## AgCuGa2O4 (space group P-6m2)
HSE06 results
calculated min. direct gap: 3.01 eV

## Ba4OF6 (space group P-42m, #111)
r2SCAN results
formation enthalpy: -3.8 eV/atom